{"compound": "Ti4NbPd3", "space_group": "P4/mmm", "method": "DFT (r2SCAN)", "total magnetic moment per atom [μB/atom]": 0.00}
{"compound": "GeIrTi", "space_group": "Pnma", "method": "DFT (r2SCAN)", "magnitude of C_Q(Ge) [MHz]": 15.2, "highest Ge NQR frequency [MHz]": 2.52}
{"compound": "Ni5Zn", "space_group": "C2/m", "method": "DFT (r2SCAN)", "product of resistivity and electron mean free path along the least favourable axis [×10⁻¹⁶ Ω m²]": 11.0, "spin polarization P of the electric current [%]": 54}
{"compound": "Ag2Cu2La", "space_group": "I4/mmm", "method": "DFT (r2SCAN)", "DOS at the Fermi level [per eV per atom]": 0.44}